First-principles data

PBEsol on r2SCAN+rVV10 geometries run on (001)-stacked superlattice of MgO and CaO, both in the sodium chloride structure, 1/1 cation monolayers per period, no external stress, P4/mmm phase, a ≤ b in pseudocubic notation (remark: not checked against measurements) finished: mean Born effective charge Z*aa of Mg = 2.08 e, average Z*bb(Mg) = 2.08 e, Born effective charge along c averaged over all Mg ions = 2.14 e, mean Born effective charge Z*aa of Ca = 2.36 e, average Z*bb(Ca) = 2.36 e, Born effective charge along c averaged over all Ca ions = 2.27 e